DFT results

* a-SiO2 (4.1 OH/nm²), MoCl5 adsorbed on a full inhibitor layer of 2,2,6,6-tetramethyl-3,5-heptanedione (enol) (bound by Hthd + OH* → C11H19O2* + H2O; 1.4 per nm²), less one molecule per cell,, 1.45 nm² supercell: optB88-vdW//r2SCAN+rVV10 (remark: not checked against measurements; one patch of a glass that a learned potential made; the slab has a lower form) non-dissociative adsorption energy (negative if bound) -1.35 eV